Calculated properties

| compound | space group | case | theory | remark | E_vac − E_F [eV] |
|---|---|---|---|---|---|
| SnGe | P-6m2 | (0001) slab, 21.1 Å layer with hydrogen surface passivation | GGA-PBE | - | 4.31 |
| MoBiN3 | - | carbon-for-nitrogen substitution (1-fold site) in a sheet, dopant: C, 16.7% | DFT-LDA | doubtful | 7.82 |
| Sn2Si3C2Ge3 | Cm | (010) surface, 7.5 Å film | DFT-LDA | - | 4.59 |
| Fe2AlSi | Fm-3m | (110) slab, film thickness 5.9 Å | DFT-LDA | doubtful | 5.05 |